Calculated properties

Calculations on Co₄PdGa₅ (No. 123) with r²SCAN yield a modulus of elasticity in shear of 76.7 GPa, a Young's modulus of elasticity of 201 GPa, a Poisson's ratio ν of 0.31, a crystallographic density Dx of 9.37 g cm⁻³, an incompressibility K of 178 GPa and a universal anisotropy index (5G_V/GR + KV/KR − 6) of 0.61.
Calculations on K2HfTiO5 (Cmc21) with r²SCAN yield a ΔE(VB1–VB2) of 0.00 eV.
With r²SCAN, we obtain for Ca2PtZn3Ge4 (P-4m2) a volume per atom of 19 Å³ per atom.
With r²SCAN, we obtain for Tl₂Ta₂(HP₅O₁₆)(PO₄)₂ (No. 11) an avg. Bader vol. (Tl) of 30.3 Å3, an avg. Bader vol. (Ta) of 8.8 Å3, an avg. Bader vol. (H) of 1.6 Å3, an avg. Bader vol. (P) of 2.9 Å3 and an avg. Bader vol. (O) of 16.8 Å3.
With r²SCAN, we obtain for CaYCo4P4 (P4/mmm) an intensity reflection coefficient at 450 nm of 40 %, an intensity reflection coefficient at 550 nm of 45 %, an intensity reflection coefficient at 633 nm of 47 % and an intensity reflection coefficient at 650 nm of 47 %.
Calculations on CdAu₂F₁₂ (No. 15) with r²SCAN yield a crystallographic density Dx of 5.57 g cm⁻³.
Calculations on Ca8CuIn2 (C2/m) with r²SCAN yield an elastic constant C46 of 4.5 GPa.
With r²SCAN, we obtain for YCoSi2 (Cmcm) a plasma frequency of 4.66 eV, a √⟨v_F²⟩ of 5.53 ×10⁵ m/s, a λ × ρ0 of 12.9 ×10⁻¹⁶ Ω m², a smallest principal plasma frequency of 2.76 eV, an ωp,max of 5.74 eV and a best-axis ρλ of 8.68 ×10⁻¹⁶ Ω m².
Calculations on DyErGeCl2 (P3m1) with HSE (remark: 4f levels left out) yield a calculated minimum vertical gap between the valence and conduction bands of 0.91 eV.
Calculations on Ca2MnAu4Ga3 (P-4m2) with r²SCAN yield an absolute local spin moment on Mn including SOC of 4.17 μB.
With r²SCAN, we obtain for Mg2PdPt3Si4 (P-4m2) a real dielectric function ε1(633 nm) of -5.3 and an imaginary part of the dielectric constant at a wavelength of 633 nm of 16.
Calculations on Cs2TaCl4F2 (C2/m) with r2SCAN+rVV10 yield a ΔE_hull of 18 meV per atom, an E_coh of 4.37 eV/atom, a crystallographic density Dx of 4.08 g cm⁻³ and a SOC-corrected formation energy of -2.492 eV/atom.